Simulation summary

MgGeNb2O8 (Cm) by HSE => theoretical widest gap near the Fermi level 4.877 eV, theoretical gap between filled and empty levels 4.877 eV